Relaxed structures from a DFT study of a regular Si-O bond near the interface of SiO2 on the polar faces of 4H-SiC (model 3)

They can include metastable forms and reference structures, such as a clean host or a free molecule. Learned potentials proposed many of the starting structures, and made any amorphous part.

A reaction's end (C91H10O63Si119), relaxed in r2SCAN:
283
Lattice="11.0972 0 0 -0.4268 11.089 0 -0.2774 0.1456 26.3739" pbc="T T T"
C 4.122 4.5 0.6
C 3.274 7.487 0.576
C 0.038 0.055 0.736
C 8.032 0.792 0.66
C 5.029 1.528 0.687
C 1.959 2.187 0.741
C 10.129 3.015 0.716
C 7.133 3.767 0.666
C 1.154 5.224 0.733
C 6.312 6.712 0.748
C 5.509 9.649 0.664
C 9.297 5.969 0.781
C 0.333 8.175 0.779
C 8.51 8.987 0.81
C 2.415 10.412 0.829
Si 3.715 2.754 1.224
Si 9.772 1.265 1.262
Si 6.737 2.03 1.297
Si 0.725 3.5 1.323
Si 8.847 4.244 1.308
Si 5.849 4.985 1.294
Si 2.865 5.742 1.255
Si 8.029 7.207 1.33
Si 5.012 7.944 1.287
Si 4.189 10.887 1.269
Si -0.105 6.458 1.355
Si 2.029 8.659 1.361
Si 10.229 9.448 1.395
Si 7.174 10.188 1.357
Si 1.625 0.546 1.608
C 9.729 1.277 3.189
C 6.726 2.022 3.188
C 3.722 2.761 3.155
C 0.746 3.499 3.218
C 8.854 4.237 3.204
C 5.859 4.981 3.185
C 2.884 5.731 3.168
C -0.098 6.46 3.24
C 8.016 7.217 3.218
C 5.009 7.942 3.186
C 2.039 8.666 3.249
C 7.165 10.164 3.23
C 4.169 10.889 3.187
C 10.177 9.426 3.273
C 1.614 0.544 3.399
Si 6.3 0.299 3.837
Si 8.439 2.51 3.825
Si 5.436 3.256 3.809
Si 2.458 4.002 3.817
Si 10.565 4.736 3.849
Si 7.576 5.476 3.826
Si 4.583 6.216 3.821
Si 6.723 8.432 3.837
Si 3.743 9.169 3.849
Si 3.344 1.048 3.874
Si 0.311 1.794 3.895
Si 1.61 6.944 3.861
Si 9.726 7.696 3.868
Si 0.767 9.886 3.934
Si 8.879 10.653 3.861
C 6.301 0.293 5.732
C 8.437 2.511 5.726
C 5.442 3.255 5.711
C 2.462 3.999 5.723
C 10.572 4.738 5.745
C 7.578 5.475 5.725
C 4.587 6.216 5.72
C 6.721 8.427 5.733
C 3.74 9.172 5.747
C 3.329 1.044 5.762
C 0.321 1.787 5.776
C 1.611 6.95 5.755
C 9.72 7.694 5.761
C 0.761 9.9 5.809
C 8.869 10.646 5.755
Si 6.724 2.021 6.342
Si 8.864 4.242 6.349
Si 5.866 4.983 6.341
Si 1.611 0.552 6.396
Si 9.713 1.284 6.375
Si 3.742 2.773 6.361
Si 0.758 3.513 6.377
Si 2.888 5.72 6.368
Si -0.095 6.463 6.381
Si 8.008 7.199 6.36
Si 5.014 7.935 6.363
Si 2.041 8.668 6.402
Si 10.143 9.414 6.404
Si 7.157 10.148 6.362
Si 4.172 10.893 6.375
C 6.721 2.017 8.226
C 3.734 2.771 8.244
C 8.871 4.246 8.233
C 5.863 4.983 8.23
C 8.013 7.2 8.246
C 1.605 0.552 8.291
C 9.716 1.278 8.252
C 0.762 3.512 8.268
C 2.883 5.722 8.261
C -0.09 6.473 8.274
C 5.01 7.931 8.254
C 2.035 8.672 8.293
C 10.145 9.417 8.296
C 7.157 10.138 8.251
C 4.163 10.889 8.258
Si 7.156 3.751 8.832
Si 10.988 0.055 8.924
Si 8.008 0.78 8.857
Si 5.004 1.535 8.866
Si 2.04 2.281 8.913
Si 10.146 3.002 8.871
Si 4.153 4.487 8.884
Si 1.181 5.237 8.91
Si 9.299 5.977 8.878
Si 6.308 6.71 8.865
Si 3.307 7.436 8.918
Si 0.329 8.194 8.941
Si 8.442 8.913 8.915
Si 5.445 9.654 8.879
Si 2.457 10.399 8.911
C 8.001 0.768 10.73
C 7.16 3.754 10.697
C 6.315 6.712 10.745
C 10.979 0.062 10.836
C 4.993 1.533 10.75
C 2.042 2.286 10.824
C 10.147 2.992 10.752
C 4.144 4.487 10.78
C 1.175 5.24 10.812
C 9.316 5.982 10.765
C 3.297 7.431 10.831
C 8.452 8.902 10.83
C 5.441 9.646 10.765
C 2.453 10.404 10.806
C 0.334 8.208 10.864
Si 6.721 2.02 11.281
Si 8.878 4.245 11.311
Si 5.873 4.984 11.309
Si 1.602 0.556 11.432
Si 9.664 1.292 11.423
Si 0.737 3.514 11.412
Si 8.021 7.157 11.437
Si 5.022 7.916 11.392
Si 7.152 10.136 11.384
Si 4.17 10.888 11.383
Si 3.759 2.776 11.464
Si 2.872 5.701 11.477
Si -0.088 6.477 11.465
Si 2.047 8.695 11.491
Si 10.144 9.435 11.511
C 6.715 2 13.091
C 8.904 4.257 13.134
C 5.854 4.989 13.126
C 1.598 0.586 13.316
C 9.611 1.302 13.35
C 0.708 3.519 13.294
C 5.026 7.883 13.268
C 7.137 10.113 13.261
C 4.189 10.884 13.264
C 2.867 5.678 13.441
C -0.063 6.489 13.387
C 8.024 7.113 13.367
C 2.077 8.724 13.429
C 3.789 2.778 13.45
C 10.146 9.461 13.476
Si 6.321 0.335 13.763
Si 0.236 1.796 13.84
Si 6.738 8.356 13.849
Si 3.351 1.017 13.898
Si 8.282 2.657 13.862
Si 5.648 3.303 13.891
Si 10.512 4.762 13.89
Si 7.534 5.267 13.887
Si 4.635 6.141 13.876
Si 2.388 3.916 14.043
Si 1.651 6.997 14.041
Si 9.712 7.684 14.019
Si 3.852 9.165 13.961
Si 8.773 10.667 13.999
Si 0.795 9.989 14.061
C 7.162 3.729 15.111
O 6.432 0.557 15.386
O 3.406 0.798 15.523
O 0.095 1.857 15.456
O 10.214 4.826 15.523
O 4.868 5.944 15.488
H 9.7 7.654 15.502
O 6.699 8.265 15.476
O 4.222 9.164 15.594
O 8.447 10.698 15.633
O 2.052 3.635 15.678
O 1.781 7.198 15.678
O 0.978 10.234 15.715
H 7.142 3.712 16.196
Si 1.01 2.65 16.519
Si 5.542 8.764 16.497
Si 7.105 11.125 16.464
Si 2.373 0.142 16.59
H 5.01 1.524 16.583
Si 10.516 4.883 17.11
Si 4.725 6.057 17.089
Si 1.877 6.749 17.233
O 1.728 1.455 17.33
O 6.292 9.97 17.282
O 5.092 2.049 17.387
O 7.909 1.223 17.468
O 0.003 3.425 17.517
O 0.601 5.865 17.504
O 3.186 5.857 17.49
O 5.188 7.56 17.511
H 4.196 2.129 17.725
O 5.554 4.92 17.849
O 2.712 10.522 17.807
O 9.33 5.498 18.03
O 1.846 7.853 18.416
Si 7.567 1.676 18.965
O 7.068 3.207 19.109
Si 5.745 4.123 19.242
O 10.527 7.653 19.42
Si 2.599 10.54 19.427
Si 9.639 6.277 19.451
O 6.52 0.674 19.709
O 4.457 3.245 19.707
Si 0.929 8.222 19.716
O 8.979 1.578 19.774
O 1.177 9.835 19.84
O 3.847 9.626 19.921
O 3.099 0.961 20.037
O 8.195 6.691 20.02
O 5.994 5.243 20.385
O 10.436 5.181 20.36
O 5.906 7.902 20.493
Si 3.856 2.193 20.795
Si 6.788 6.582 20.797
Si 4.791 8.939 21.042
O 1.376 7.619 21.163
Si 6.282 0.601 21.32
Si 9.05 1.682 21.376
O 5.031 1.547 21.702
O 2.896 3.015 21.797
O 9.412 3.183 21.81
Si 10.35 4.49 21.819
O 5.574 10.162 21.781
O 10.135 0.662 21.995
O 7.612 1.227 22
O 3.836 8.103 22.034
O 2.793 5.679 22.091
Si 2.484 7.261 22.29
O 7.117 6.453 22.382
O 0.681 4.14 22.462
Si 2.282 4.243 22.641
O 9.63 5.557 22.774
O 8.747 9.64 23.25
Si 8.255 6.018 23.434
Si 9.508 11.062 23.434
O 2.029 7.591 23.849
O -0.119 11.02 24.104
O 2.691 4.197 24.225
O 8.691 7.286 24.321
Si 8.071 8.747 24.419
O 9.042 0.834 24.463
O 7.742 4.936 24.49
O 6.464 8.621 24.521
O 5.267 4.111 24.604
O 7.161 2.44 24.655
O 3.97 9.111 24.673
O 5.967 11.11 24.657
O 4.091 6.403 24.752
Si 3.178 7.73 25.04
Si 3.916 4.822 25.107
Si 7.601 0.997 25.18
Si 6.753 3.881 25.187
Si 5.393 9.678 25.182
Si 0.826 0.392 25.553
O 1.366 1.967 25.694
O 8.548 9.45 25.787
O 1.749 10.548 25.778
H 4.758 1.657 25.962
H 9.885 3.183 25.991
H 0.823 5.363 26.008
H 6.054 6.855 26.027
H 9.056 6.129 26.067
H 0.054 8.332 26.055

A reaction's end (C91H10O63Si119), relaxed in r2SCAN:
283
Lattice="11.0972 0 0 -0.4268 11.089 0 -0.2774 0.1456 26.3739" pbc="T T T"
C 4.121 4.495 0.586
C 3.268 7.485 0.577
C 0.035 0.055 0.737
C 8.028 0.788 0.662
C 5.029 1.528 0.688
C 1.957 2.186 0.741
C 10.128 3.014 0.718
C 7.136 3.766 0.665
C 1.152 5.222 0.732
C 6.31 6.71 0.747
C 5.504 9.645 0.665
C 9.296 5.97 0.78
C 0.331 8.176 0.78
C 8.506 8.982 0.81
C 2.413 10.413 0.83
Si 3.715 2.754 1.224
Si 9.769 1.266 1.264
Si 6.737 2.029 1.301
Si 0.725 3.5 1.326
Si 8.849 4.245 1.312
Si 5.849 4.982 1.29
Si 2.865 5.74 1.252
Si 8.027 7.205 1.335
Si 5.009 7.941 1.289
Si 4.187 10.887 1.272
Si -0.105 6.459 1.357
Si 2.027 8.66 1.364
Si 10.226 9.448 1.396
Si 7.171 10.184 1.359
Si 1.623 0.546 1.609
C 9.731 1.28 3.191
C 6.73 2.025 3.19
C 3.725 2.764 3.154
C 0.749 3.502 3.219
C 8.857 4.24 3.206
C 5.861 4.983 3.182
C 2.888 5.733 3.166
C -0.095 6.463 3.241
C 8.018 7.219 3.22
C 5.011 7.945 3.187
C 7.167 10.167 3.231
C 4.171 10.892 3.189
C 2.041 8.67 3.251
C 10.178 9.43 3.273
C 1.616 0.547 3.399
Si 6.304 0.303 3.842
Si 8.442 2.513 3.83
Si 5.44 3.259 3.812
Si 2.462 4.004 3.819
Si 7.58 5.478 3.829
Si 4.587 6.219 3.822
Si 6.726 8.437 3.84
Si 3.346 1.052 3.877
Si 0.314 1.797 3.899
Si 10.569 4.74 3.852
Si 1.614 6.948 3.861
Si 9.729 7.7 3.87
Si 3.746 9.173 3.852
Si 0.769 9.891 3.936
Si 8.881 10.657 3.866
C 6.307 0.301 5.737
C 8.444 2.517 5.731
C 5.45 3.261 5.715
C 2.47 4.005 5.725
C 10.58 4.744 5.747
C 7.586 5.481 5.726
C 4.596 6.224 5.72
C 6.731 8.437 5.734
C 3.747 9.18 5.748
C 3.335 1.05 5.765
C 0.327 1.793 5.78
C 1.619 6.957 5.755
C 9.727 7.702 5.761
C 0.766 9.908 5.809
C 8.875 10.655 5.76
Si 5.875 4.99 6.344
Si 1.618 0.559 6.403
Si 9.721 1.292 6.384
Si 6.732 2.028 6.352
Si 3.75 2.778 6.366
Si 0.766 3.519 6.381
Si 8.872 4.248 6.355
Si 2.897 5.727 6.367
Si -0.088 6.471 6.381
Si 8.016 7.207 6.362
Si 5.025 7.946 6.364
Si 2.047 8.678 6.402
Si 10.15 9.422 6.409
Si 7.163 10.158 6.371
Si 4.178 10.9 6.381
C 6.734 2.026 8.238
C 3.746 2.776 8.25
C 8.884 4.254 8.239
C 5.876 4.993 8.231
C 8.024 7.211 8.246
C 1.615 0.561 8.3
C 9.729 1.291 8.261
C 0.775 3.52 8.271
C 2.898 5.733 8.257
C -0.08 6.483 8.27
C 5.027 7.949 8.251
C 2.044 8.688 8.289
C 10.153 9.429 8.301
C 7.166 10.155 8.263
C 4.171 10.901 8.265
Si 7.169 3.761 8.841
Si 10.999 0.068 8.936
Si 8.027 0.796 8.878
Si 5.018 1.542 8.88
Si 2.053 2.289 8.923
Si 10.162 3.012 8.884
Si 4.168 4.494 8.883
Si 1.192 5.248 8.904
Si 9.31 5.987 8.879
Si 6.318 6.722 8.864
Si 3.324 7.456 8.9
Si 0.34 8.203 8.939
Si 8.449 8.924 8.918
Si 5.454 9.675 8.894
Si 2.469 10.412 8.924
C 7.177 3.765 10.706
C 6.326 6.727 10.743
C 8.033 0.791 10.76
C 5.014 1.54 10.767
C 2.06 2.293 10.834
C 10.172 3.008 10.769
C 4.162 4.493 10.774
C 1.194 5.257 10.797
C 9.327 5.993 10.763
C 3.324 7.463 10.791
C 8.456 8.916 10.828
C 5.451 9.68 10.787
C 2.463 10.418 10.826
C -0.105 0.075 10.85
C 0.346 8.216 10.859
Si 6.741 2.035 11.302
Si 8.896 4.259 11.322
Si 5.886 4.996 11.309
Si 0.767 3.534 11.423
Si 2.899 5.744 11.423
Si 8.031 7.169 11.433
Si 5.038 7.943 11.385
Si 7.169 10.161 11.4
Si 4.169 10.913 11.435
Si 1.611 0.569 11.457
Si 9.702 1.317 11.468
Si 3.779 2.775 11.475
Si -0.076 6.482 11.459
Si 2.067 8.695 11.481
Si 10.149 9.441 11.501
C 6.738 2.014 13.114
C 8.928 4.27 13.145
C 5.871 5.004 13.128
C 1.595 0.581 13.344
C 0.772 3.555 13.307
C 2.912 5.757 13.315
C 5.052 7.921 13.258
C 7.157 10.147 13.275
C 9.674 1.344 13.444
C -0.057 6.487 13.376
C 8.034 7.125 13.359
C 2.097 8.705 13.413
C 10.144 9.457 13.445
C 4.172 10.918 13.355
C 3.81 2.775 13.46
Si 6.329 0.358 13.801
Si 4.652 6.183 13.843
Si 6.76 8.383 13.843
Si 0.325 1.856 13.928
Si 8.303 2.68 13.89
Si 5.661 3.319 13.901
Si 2.496 4.042 13.942
Si 10.546 4.76 13.906
Si 7.552 5.284 13.885
Si 3.298 1.042 14.018
Si 1.655 6.978 14.025
Si 9.722 7.685 14.007
Si 3.861 9.169 13.983
Si 0.793 9.941 14
Si 8.803 10.683 14.014
C 7.175 3.758 15.123
O 6.459 0.578 15.42
O 0.418 2.07 15.536
O 2.487 4.319 15.529
O 10.232 4.769 15.534
O 4.846 6.027 15.465
H 9.71 7.662 15.489
O 6.731 8.292 15.468
O 4.233 9.132 15.619
O 3.074 0.891 15.67
O 1.68 7.08 15.679
O 0.945 9.984 15.65
O 8.483 10.691 15.654
H 7.178 3.759 16.209
H 2.47 3.709 16.294
Si 5.574 8.752 16.504
Si 7.13 11.109 16.471
Si 1.705 11.025 16.629
Si 0.636 2.204 17.122
Si 10.434 4.73 17.134
Si 4.724 6.078 17.067
Si 1.793 6.579 17.218
O 6.314 9.963 17.296
O 0.947 0.672 17.53
O 7.946 1.205 17.48
O 0.705 5.454 17.539
O 5.29 7.535 17.526
O 2 2.984 17.622
O 10.526 3.166 17.625
O 3.223 5.955 17.581
O 5.505 4.847 17.762
O 2.682 10.471 17.786
H 2.699 2.464 18.029
O 9.32 5.568 17.968
O 1.607 7.739 18.343
Si 7.614 1.677 18.967
O 7.025 3.182 19.008
Si 5.69 4.082 19.17
Si 9.559 6.238 19.442
Si 2.553 10.474 19.402
O 4.439 3.105 19.547
O 10.408 7.63 19.501
O 6.542 0.676 19.678
Si 0.84 8.149 19.713
O 8.995 1.632 19.811
O 1.157 9.749 19.843
O 3.836 9.605 19.891
O 3.025 0.919 19.987
O 8.092 6.585 19.995
O 10.353 5.105 20.314
O 5.88 5.172 20.347
O 5.838 7.825 20.532
Si 3.824 2.145 20.72
Si 6.704 6.49 20.798
Si 4.755 8.917 21.033
O 1.327 7.542 21.15
Si 6.271 0.58 21.285
Si 9.033 1.69 21.42
O 4.992 1.502 21.634
O 2.909 3.037 21.702
O 5.578 10.138 21.734
Si 10.343 4.486 21.808
O 9.403 3.176 21.893
O 10.108 0.644 22.006
O 7.576 1.23 21.992
O 3.761 8.152 22.038
O 2.823 5.686 22.088
Si 2.445 7.254 22.288
O 0.699 4.154 22.409
O 7.068 6.315 22.372
Si 2.304 4.241 22.598
O 9.646 5.591 22.737
O 8.732 9.624 23.253
Si 8.25 5.974 23.414
Si 9.493 11.044 23.448
O 1.994 7.581 23.85
O -0.132 11.014 24.11
O 2.727 4.157 24.177
O 8.633 7.262 24.291
Si 8.041 8.729 24.414
O 9.019 0.825 24.46
O 7.82 4.867 24.483
O 6.434 8.612 24.51
O 5.302 4.165 24.59
O 7.114 2.415 24.657
O 4.06 6.404 24.74
O 3.945 9.109 24.674
O 5.951 11.095 24.655
Si 3.151 7.729 25.039
Si 3.92 4.819 25.089
Si 7.581 0.984 25.185
Si 6.77 3.874 25.187
Si 5.371 9.669 25.183
Si 0.82 0.392 25.557
O 1.361 1.968 25.692
O 8.534 9.424 25.78
O 1.745 10.55 25.778
H 4.76 1.656 25.963
H 9.884 3.184 25.993
H 0.82 5.362 26.007
H 6.052 6.856 26.025
H 9.053 6.13 26.065
H 0.053 8.334 26.056

A reaction's end (C91H10O63Si119), relaxed in HSE06:
283
Lattice="11.0972 0 0 -0.4268 11.089 0 -0.2774 0.1456 26.3739" pbc="T T T"
C 4.115 4.496 0.615
C 3.273 7.485 0.59
C 8.031 0.791 0.678
C 5.026 1.527 0.707
C 10.127 3.014 0.736
C 7.129 3.766 0.682
C 5.506 9.647 0.684
C 0.036 0.056 0.754
C 1.954 2.183 0.754
C 1.151 5.222 0.752
C 9.293 5.969 0.797
C 6.309 6.711 0.768
C 0.331 8.173 0.797
C 8.511 8.982 0.82
C 2.409 10.413 0.836
Si 3.71 2.751 1.244
Si 9.77 1.265 1.281
Si 6.734 2.029 1.314
Si 0.724 3.498 1.344
Si 8.844 4.244 1.325
Si 5.843 4.983 1.309
Si 2.862 5.742 1.271
Si 5.009 7.942 1.305
Si 4.184 10.885 1.286
Si -0.108 6.457 1.373
Si 8.026 7.206 1.352
Si 2.028 8.659 1.375
Si 10.228 9.447 1.413
Si 7.174 10.184 1.371
Si 1.623 0.545 1.626
C 9.728 1.276 3.203
C 6.725 2.022 3.201
C 3.719 2.761 3.169
C 0.745 3.499 3.234
C 8.851 4.237 3.218
C 5.856 4.98 3.197
C 2.882 5.731 3.18
C 8.014 7.216 3.235
C 5.006 7.941 3.2
C 7.164 10.162 3.242
C 4.166 10.887 3.2
C -0.1 6.459 3.255
C 2.038 8.666 3.261
C 10.176 9.426 3.288
C 1.613 0.543 3.416
Si 6.299 0.297 3.846
Si 8.437 2.509 3.836
Si 5.434 3.255 3.819
Si 2.456 4.002 3.829
Si 7.573 5.475 3.837
Si 4.581 6.215 3.832
Si 6.72 8.432 3.848
Si 3.343 1.048 3.886
Si 0.309 1.793 3.907
Si 10.562 4.736 3.861
Si 1.608 6.944 3.871
Si 9.724 7.696 3.88
Si 3.741 9.168 3.861
Si 0.767 9.885 3.946
Si 8.878 10.652 3.873
C 6.3 0.293 5.738
C 8.436 2.511 5.733
C 5.441 3.255 5.717
C 2.461 4 5.731
C 7.576 5.474 5.732
C 4.585 6.215 5.727
C 6.72 8.426 5.74
C 3.329 1.044 5.771
C 0.32 1.787 5.785
C 10.571 4.739 5.753
C 1.611 6.95 5.762
C 9.719 7.694 5.768
C 3.739 9.172 5.754
C 0.761 9.899 5.817
C 8.868 10.646 5.763
Si 6.723 2.021 6.345
Si 5.864 4.982 6.345
Si 1.611 0.552 6.401
Si 9.712 1.283 6.379
Si 3.741 2.773 6.365
Si 0.757 3.514 6.382
Si 8.863 4.242 6.353
Si 2.887 5.72 6.372
Si -0.096 6.464 6.385
Si 8.007 7.199 6.363
Si 5.013 7.934 6.367
Si 2.041 8.667 6.407
Si 10.143 9.414 6.409
Si 7.156 10.147 6.366
Si 4.171 10.892 6.379
C 6.721 2.017 8.226
C 3.733 2.771 8.245
C 8.872 4.247 8.233
C 5.862 4.983 8.23
C 8.014 7.2 8.246
C 1.605 0.552 8.293
C 9.716 1.278 8.253
C 0.762 3.512 8.27
C 2.883 5.722 8.262
C -0.089 6.474 8.274
C 5.009 7.931 8.255
C 2.036 8.672 8.295
C 10.145 9.417 8.297
C 7.157 10.138 8.252
C 4.163 10.889 8.259
Si 7.156 3.752 8.827
Si 10.988 0.056 8.923
Si 8.008 0.78 8.853
Si 5.003 1.535 8.863
Si 2.041 2.281 8.913
Si 10.147 3.002 8.867
Si 4.152 4.487 8.883
Si 1.181 5.238 8.908
Si 9.3 5.978 8.874
Si 6.308 6.71 8.861
Si 3.307 7.436 8.918
Si 0.33 8.194 8.94
Si 8.443 8.913 8.913
Si 5.445 9.654 8.877
Si 2.457 10.4 8.91
C 8.002 0.767 10.723
C 4.993 1.534 10.744
C 10.148 2.991 10.744
C 7.161 3.754 10.689
C 6.317 6.713 10.736
C 10.98 0.064 10.83
C 2.044 2.288 10.82
C 4.143 4.487 10.775
C 1.177 5.242 10.807
C 9.319 5.983 10.757
C 3.298 7.431 10.827
C 8.453 8.902 10.824
C 5.442 9.646 10.759
C 2.454 10.404 10.802
C 0.336 8.21 10.859
Si 6.721 2.02 11.267
Si 8.881 4.247 11.298
Si 5.873 4.984 11.294
Si 1.602 0.557 11.423
Si 9.664 1.293 11.414
Si 0.738 3.516 11.402
Si 8.022 7.156 11.427
Si 5.023 7.916 11.382
Si 7.154 10.136 11.373
Si 4.172 10.89 11.375
Si 3.76 2.777 11.459
Si 2.872 5.702 11.472
Si -0.086 6.478 11.456
Si 2.049 8.696 11.485
Si 10.146 9.437 11.503
C 6.716 1.999 13.074
C 8.91 4.259 13.118
C 5.855 4.991 13.108
C 7.14 10.112 13.247
C 1.599 0.589 13.305
C 9.608 1.307 13.337
C 0.708 3.523 13.282
C 5.028 7.882 13.255
C 4.192 10.885 13.255
C 3.795 2.779 13.442
C 2.867 5.679 13.433
C -0.06 6.493 13.374
C 8.026 7.107 13.351
C 2.081 8.727 13.422
C 10.148 9.463 13.461
Si 6.327 0.335 13.75
Si 0.236 1.8 13.823
Si 8.282 2.661 13.84
Si 6.741 8.354 13.829
Si 3.352 1.016 13.887
Si 5.653 3.305 13.87
Si 10.514 4.767 13.88
Si 7.536 5.265 13.865
Si 4.637 6.141 13.863
Si 3.859 9.166 13.949
Si 2.389 3.916 14.027
Si 1.652 7.001 14.032
Si 9.712 7.686 14
Si 0.796 9.993 14.048
Si 8.775 10.669 13.982
C 7.164 3.732 15.082
O 6.448 0.56 15.369
O 0.091 1.863 15.436
O 3.401 0.791 15.509
O 10.216 4.842 15.511
O 4.874 5.939 15.472
H 9.695 7.66 15.482
O 6.714 8.261 15.453
O 4.239 9.159 15.576
O 8.456 10.698 15.614
O 2.048 3.635 15.658
O 1.773 7.203 15.669
O 0.972 10.241 15.699
H 7.146 3.716 16.166
Si 7.117 11.121 16.445
Si 1.004 2.656 16.496
Si 5.56 8.758 16.472
Si 2.362 0.147 16.575
H 5.006 1.53 16.566
Si 10.522 4.893 17.098
Si 4.733 6.059 17.071
Si 1.878 6.76 17.224
O 1.721 1.463 17.306
O 6.308 9.962 17.256
O 5.079 2.071 17.356
O 7.918 1.212 17.457
O 0 3.43 17.493
O 0.614 5.86 17.495
O 3.195 5.882 17.474
O 5.212 7.556 17.486
H 4.185 2.149 17.692
O 5.548 4.917 17.836
O 2.688 10.532 17.802
O 9.345 5.511 18.024
O 1.837 7.854 18.413
Si 7.577 1.671 18.951
O 7.073 3.199 19.083
Si 5.752 4.117 19.223
Si 9.637 6.288 19.446
O 10.53 7.658 19.425
Si 2.592 10.548 19.421
O 6.526 0.677 19.692
O 4.467 3.244 19.698
Si 0.931 8.225 19.718
O 8.984 1.565 19.764
O 1.177 9.836 19.843
O 3.843 9.636 19.912
O 3.092 0.968 20.032
O 8.189 6.714 19.996
O 6.014 5.237 20.361
O 10.412 5.195 20.371
O 5.891 7.891 20.493
Si 3.857 2.198 20.784
Si 6.79 6.582 20.78
Si 4.787 8.945 21.029
O 1.38 7.625 21.164
Si 6.285 0.604 21.299
Si 9.056 1.667 21.365
O 5.03 1.541 21.683
O 2.91 3.03 21.787
O 9.444 3.16 21.79
Si 10.352 4.483 21.818
O 5.582 10.165 21.754
O 10.121 0.639 22.001
O 7.609 1.235 21.98
O 3.828 8.127 22.029
O 2.801 5.693 22.096
Si 2.488 7.273 22.292
O 0.694 4.153 22.441
O 7.13 6.437 22.36
Si 2.292 4.254 22.634
O 9.621 5.512 22.801
O 8.77 9.626 23.278
Si 8.245 6.003 23.433
Si 9.506 11.059 23.45
O 2.043 7.595 23.854
O -0.122 11.048 24.122
O 2.691 4.199 24.218
O 8.682 7.272 24.312
Si 8.081 8.736 24.437
O 9.025 0.818 24.472
O 7.708 4.943 24.497
O 6.475 8.632 24.543
O 5.253 4.089 24.629
O 7.165 2.44 24.675
O 3.981 9.1 24.693
O 5.956 11.112 24.685
O 4.088 6.393 24.772
Si 3.907 4.813 25.12
Si 3.184 7.724 25.052
Si 7.594 0.996 25.199
Si 6.743 3.877 25.203
Si 5.397 9.677 25.204
Si 0.823 0.401 25.574
O 1.365 1.97 25.728
O 8.561 9.416 25.813
O 1.743 10.559 25.803
H 4.754 1.656 25.983
H 9.884 3.182 26.013
H 0.82 5.359 26.028
H 6.051 6.857 26.048
H 9.046 6.134 26.083
H 0.051 8.33 26.075
